According to r2SCAN+rVV10 with HSE06 band edges, the Cdᵢ defect in ordered Mg₀.₅Cd₀.₅Te [R3m, rhombohedral] (at the defect's most favorable μ limit) (remark: further charges may be stable) has a formation energy (E_F = E_g/2) of 1.31 eV.